BaMn<sub>2</sub>PAs (I4mm), (100) surface plane, 7.6 Å film
functional: optB88-vdW
remark: doubtful: it includes the strain energy of another functional's geometry
surface energy: 1.37 J/m2

K<sub>2</sub>Li<sub>3</sub>AgV<sub>2</sub>O<sub>8</sub> (P-4)
functional: PBEsol
mean electron mass: 1.92 m_e

HfTiCu (P4/nmm), (110) surface plane, 10.8 Å film
functional: r²SCAN+rVV10
surface energy: 2.33 J/m2

TiS<sub>2</sub> (P-3m1), Cu on the Ti site, 1 in 9
functional: rVV10
substitution energy: 5.11 eV

In<sub>2</sub>Ga<sub>3</sub>P<sub>4</sub>As (Cm), neutral Ga-site vacancy (site 2 of 3), 30-atom cell, from the pure elements
functional: r2SCAN
remark: doubtful
defect formation energy: 4.64 eV

SrAg2SeTe (P3m1), (11-20) surface, 6.8 Å film
functional: HSE06
theoretical smallest direct gap: 1.858 eV

CdSnGeO<sub>5</sub> (C2/c), neutral Sn-site vacancy, 32-atom cell
functional: r2SCAN
theoretical widest gap near the Fermi level: 0.992 eV
theoretical gap between filled and empty levels: 0.000 eV

La<sub>3</sub>Ni<sub>4</sub>InGa (Cm)
functional: PET-OMat-S (machine-learned potential)
bulk modulus: 74 GPa

Sc5In3N8 (Fmm2), neutral Sc vacancy (site 4 of 4), 32-atom cell
functional: DD-RSH-CAM
theoretical gap between filled and empty levels: 0.000 eV
net spin moment of the cell: 3 μB
largest spin moment on one atom: 0.355 μB

Ba<sub>3</sub>NbFe<sub>2</sub>O<sub>9</sub> (P-3m1), La on the Ba site (site 2 of 2), 16.7% La
functional: HSE06
largest spin moment on one atom: 4.089 μB

LaHBr<sub>2</sub> (P6<sub>3</sub>/mmc), free-standing 2D crystal, 1 layer
functional: r²SCAN+rVV10
remark: doubtful: it includes the strain energy of another functional's geometry
energy of formation: -1.95 eV/atom

LaIrSiN (P4/nmm), Pb on the Ir site, 1 in 8
functional: PBEsol
substitution energy: 4.65 eV

β-Zn<sub>2</sub>V<sub>2</sub>O<sub>7</sub> (C2/m)
functional: PBEsol
energy of formation: -2.08 eV/atom

InAlPSb (P3m1), neutral Sb antisite on the P site, 36-atom cell, from the pure elements
functional: HSE06
remark: doubtful: it includes the strain energy of another functional's geometry
defect formation energy: 0.12 eV

Y<sub>3</sub>Sc<sub>2</sub>Al<sub>2</sub>N<sub>7</sub> (C2/m), As on the N site (next to 3 Al and 3 Y), 1 in 21
functional: PBEsol
lattice constant a: 5.659 Å
lattice constant b: 3.269 Å
lattice constant c: 18.49 Å
mean distance from the doped site to its 6 nearest neighbours: 2.584 Å
change in volume per atom: 4.107 %

Hf<sub>4</sub>TiSSe<sub>9</sub> (Cm), free-standing 2D crystal, 2 layers
functional: HSEsol
theoretical smallest direct gap: 0.867 eV

YSc2In3N6 (P4/mmm), La substituting for Y, 1 in 4
functional: HSE06
theoretical widest gap near the Fermi level: 1.086 eV
theoretical gap between filled and empty levels: 1.086 eV

Sr<sub>3</sub>CaAu<sub>2</sub>O<sub>4</sub>Cl<sub>2</sub> (Pm)
functional: r2SCAN
volume: 21.3 Å³/atom

AuCu<sub>2</sub>In<sub>4</sub>, thin film exposing the (100) face, about 11 Å thick (on the ordered crystal's own axes), with Sn for the outermost In
functional: HSE06
density of states within about 0.2 eV of the Fermi level: 0.339 states/eV per atom

LaZnSi (P6<sub>3</sub>/mmc), Li on the Zn site, 1 in 12
functional: r2SCAN
substitution energy: 0.63 eV

Mg2Zn4SSe5 (P3m1)
functional: PBEsol
theoretical widest gap near the Fermi level: 1.507 eV
theoretical gap between filled and empty levels: 1.507 eV

Fe<sub>5</sub>Pt<sub>2</sub>PdNi<sub>2</sub> (Pmmm), (110) surface plane, 6.4 Å film
functional: PBEsol
net moment: 1.70 μB/atom

InAlBP<sub>3</sub> (Cm)
functional: PET-OMat-S (machine-learned potential)
shear modulus (Hill average): 52.16 GPa
Young's modulus (Hill average): 130.9 GPa
Poisson's ratio (Hill average): 0.255
longitudinal speed of sound in a polycrystal: 6.633 km/s
transverse speed of sound in a polycrystal: 3.806 km/s
elastic Debye temperature: 472.8 K

Sc<sub>3</sub>AgAl<sub>3</sub>Ge<sub>2</sub> (P-62m), (10-10) surface plane, 11.7 Å film
functional: LDA
work function: 3.43 eV